Simulation summary

compound  symmetry  theory  theoretical band gap [eV]
K5Cu2Cd4W4Te8Cl15  R3  HSE  1.23